First-principles data

A V_Mo^× center in Ti3Mo2Co (space group #123) (supercell of 24 atoms) was studied in r2SCAN, where its mean outward relaxation of the nearest neighbours around the defect equals -0.004 Å and its maximum host-atom displacement Δr_max equals 0.054 Å. LaAgGa2Al (space group #119) was studied in SG4, where its volume equals 19.9 Å³ per atom. Within PBEsol, a Ge_Si center in LaRhSi (space group #198) (sublattice concentration 1/8) is found to have a density of states within about 0.4 eV of the Fermi energy of 0.471 states/eV per atom. Within LDA+U, Li2CrO2F (space group #164) (remark: not the ground state) is found to have a largest single-site spin moment (m_max) of 2.880 Bohr magnetons. A Si_Ga center (next to 3 As and 1 P) in InGa3PAs3 (space group #25) (sublattice concentration 1/12) was studied in r2SCAN, where its cell parameter a equals 4.046 Å, its lattice constant b equals 8.116 Å, its lattice parameter c equals 5.736 Å, its avg. dopant–NN distance (4 neighbors) equals 2.387 Å and its relative change in mean atomic volume equals 0.418 %. Ga4Se3Te3 (space group Cm) was studied in WC, where its direction-averaged hole mass mh (harmonic mean) equals 0.882 m₀. Within r²SCAN0, a V_Ag^× center (6-fold site) in CsAg3Br6 (space group #1) (supercell of 30 atoms) (remark: doubtful: a hybrid seldom loses a moment, so this one has probably kept a false state from its start) is found to have a computed maximum gap around the Fermi energy of 3.118 eV, a computed energy separation between the highest filled and lowest empty states of 0.000 eV, a net spin magnetic moment per cell of 0.000 Bohr magnetons and a largest single-site spin moment (m_max) of 0.019 Bohr magnetons. Within vdW-DF-cx, Sc3CuZn2CdSi2 (space group Amm2) is found to have a volume of 16.7 Å³ per atom. An As_i^× center in CoPd5As (space group #123) (supercell of 28 atoms) was studied in r2SCAN, where its density of states within about 0.4 eV of the Fermi energy equals 0.449 states/eV per atom, its DOS spin polarization near EF equals 5.88 %, its net spin magnetic moment per cell equals 1 Bohr magnetons and its largest single-site spin moment (m_max) equals 2.432 Bohr magnetons. ZnCoTe2O6 (space group #14) was studied in HSE06, where its mass density equals 6.476 g/cm³, its ⟨dNN⟩ equals 1.939 Å, its cell parameter a equals 5.374 Å, its lattice constant b equals 6.011 Å, its lattice parameter c equals 9.252 Å and its interaxial angle β in the conventional cell equals 125.3 degrees. A thin film exposing the (111) face of TiRh3 (approx. thickness 13 Å, Ir instead of the outermost Rh) was studied in PBEsol, where its ⟨dNN⟩ equals 2.626 Å, its geometric thickness (center to center of the outermost atoms) equals 10.88 Å and its distance from a substituted site to the nearest host atom in the film equals 2.608 Å. The (001) surface of CaLa4N4 (space group I4/m) (10.5 Å film) was studied in r2SCAN, where its WF equals 2.16 eV.